Computed values

Q: What does harmonic transition-state theory on RPBE//rev-vdW-DF2 give for the reaction Ru(C2H5)Cp(CO)2* → Ru(C2H4)Cp(CO)2* + H* on Ru(0001) precovered with 5.0 O per nm² (1.59 nm² cell) (remark: may be too fast, as any rise to the separated fragments isn't counted; the reactant is unbound in this method, so this means little)?
A: The decadic logarithm of the forward rate coefficient in s⁻¹ at 200 °C is 0.5 and the decadic logarithm of the forward rate coefficient in s⁻¹ at 300 °C is 2.5.

Q: What does hybrid DFT (HSE06) give for the F–F complex (F_i–F_i) in InGaZnO4 [P2/m] (ordered cations, spin moment of 0 μB in the 0 charge state and 1 μB in the -1 charge state, with the 0 state in a metastable geometry) (remark: it has rearranged away from the named sites; one charge is never the lowest (negative U))?
A: The mass-weighted lattice relaxation ΔQ between the 0 and -1 charge states is 10.86 amu^½ Å and the maximum ionic displacement between the 0 and -1 charge states is 1.74 Å.

Q: What does hybrid DFT (HSE06) give for a Hf-for-Ga substitution in GaAs (charge 0, spin 1/2, about D2 symmetry, nucleus: As with 4 Ga at 2.44 to 2.46 Å, 6.23 Å from the atom with the most spin, mean of 4 alike) (remark: the isotropic part lacks core polarization; in a test radical the isotropic part was over 25% off the all-electron value)?
A: The smallest-magnitude principal value of the ⁷⁵As hyperfine tensor is 12.4 MHz, the intermediate-magnitude principal value of the ⁷⁵As hyperfine tensor is 12.9 MHz and the principal HFCC A(⁷⁵As), greatest in magnitude is 16.3 MHz.

Task: estimate the r2SCAN ΔSCF on r2SCAN+rVV10 geometries result for a C atom (in a molecule with no bond to the surface; bonded to H, 2 C and Hf; one of 8 alike) of intact adsorbed Hf(MeCp)2Me(OMe) on amorphous SiO2 with 4.1 Si-CH3 groups/nm² (adsorbed at a surface density of 0.69 × 10¹⁴ per cm²) (remark: not checked against measurements; one small patch, and a learned potential made the glass).
Answer: core-level C 1s binding-energy shift (relative to C bonded to H, 2 C and Hf in gaseous Hf(MeCp)2Me(OMe), a mean over 8 such atoms) -0.82 eV, initial-state part of the C 1s shift (relative to C bonded to H, 2 C and Hf in gaseous Hf(MeCp)2Me(OMe), a mean over 8 such atoms) -0.28 eV and final-state (screening) part of the C 1s shift (relative to C bonded to H, 2 C and Hf in gaseous Hf(MeCp)2Me(OMe), a mean over 8 such atoms) -0.54 eV

Task: estimate the RPBE//r2SCAN+rVV10 result for the removal of one surface atom as In(g) on initially clean In0.5Ga0.5As(110) after adsorption of 16.5 Cl atoms per nm² (cell area 1.46 nm²) (remark: not checked against measurements; a rebuilt layer, which a real surface needn't reach; an upper bound; the alloy is an ordered stand-in).
Answer: removal energy at the easiest site found, with any ligands taken from the surface 3.17 eV

Task: estimate the hybrid DFT (HSE06) result for the vacancy–Hf complex (V_Al–Hf_Al) in alpha-Al2O3 (charge +1, spin 3/2, about C1 symmetry, nucleus: O with 4 Al at 1.87 to 1.99 Å, 4.85 Å from the atom with the most spin) (remark: the ground state is unsure).
Answer: ¹⁷O A_iso -10.1 MHz, axial component of the ¹⁷O hyperfine tensor, (A∥ − A_iso)/2 -8.03 MHz, ¹⁷O C_Q 3.15 MHz, quadrupole asymmetry parameter 0.72, N↑ − N↓ in the atom's Voronoi cell 0.137 electrons and s-orbital spin population in the atom's PAW sphere 0.005 electrons

Task: estimate the RPBE//r2SCAN+rVV10 result for the etch step (*Si)SiF3 + H2O(g) → *SiH + SiF3(OH)(g) (H2O breaking the last Si-Si back bond; once the site has reacted with 2 F2) on (110) surface of silicon with every outermost atom terminated by a single fluorine atom (in-plane cell area of 1.25 nm²) (remark: r2SCAN+rVV10 missed its lab check on barriers).
Answer: E_act (adsorbed reactants → TS) 1.22 eV and E_TS (relative to separated reactants) 1.24 eV

Task: estimate the rev-vdW-DF2//r2SCAN+rVV10 result for the reaction SnH4(g) → SnH3* + H* (dissociative adsorption) at the two atoms of one dimer (bare Ge and bare Ge) on clean silicon (001) surface with a 2×1 reconstruction (surface supercell of 2.36 nm²) (remark: not checked against measurements).
Answer: energy of adsorption before reaction, with negative values for bound states -0.64 eV

Task: estimate the r2SCAN+rVV10//rev-vdW-DF2 result for the reaction Ti(C6H6)2(g) + NH3(g) → TiN(s) + 2 C6H6(g) + 3/2 H2(g) (remark: this method missed its lab check, putting depositions too far uphill).
Answer: ΔE_rxn (electronic) -2.85 eV, Δ_rG at 200 °C, p_i = 1 bar for every gas -3.91 eV, Δ_rG at 300 °C, p_i = 1 bar for every gas -4.07 eV and Δ_rG at 400 °C, p_i = 1 bar for every gas -4.23 eV

Q: What does PBE0-D3(BJ)//ωB97X-D3(BJ) give for the reactant complex of the gas-phase oxidative addition Mo(C6H6)(CO)2 + SiH2Cl2 → Mo(SiH2Cl)(C6H6)Cl(CO)2 (singlet) (remark: not checked against measurements)?
A: The H − H(separated reactants) at 298 K is -173.7 kJ/mol.

Q: What does DFT (r2SCAN) give for the H–Ti complex (H_i–Ti_Hf) in baddeleyite-type HfO2 (net spin moment: 1 μB for charge 0, 0 μB for charge -1, metastable defect configuration for charge 0) (remark: one charge is never the lowest (negative U); such values missed their lab check)?
A: The Franck–Condon relaxation energy in charge state 0 after a vertical transition from charge state -1 is 2.62 eV.

Q: What does hybrid DFT (HSE06) give for an As dangling bond (back-bonded to two Ga and one In) with added F near the Al2O3/In0.5Ga0.5As(110) interface (0.6 Å into In0.5Ga0.5As from interface 1 (top (110) face of In0.5Ga0.5As, in contact with Al2O3)) (remark: one site in one model; the defect moves or rebonds away from this site; the site was built around H, so may be tight; a lower structure may be missing; the passivant doesn't stay bonded at the defect; its depth differs with its charge; not checked against measurements)?
A: The energy required to remove the F atom to a free neutral atom at fixed defect charge -1 is 4.41 eV, the energy cost of removing the bound F as a free atom with E_F at mid-gap of In0.5Ga0.5As is 4.73 eV and the binding energy with respect to free atomic fluorine for a Fermi level at the In0.5Ga0.5As conduction-band edge (positive means favourable) is 4.99 eV.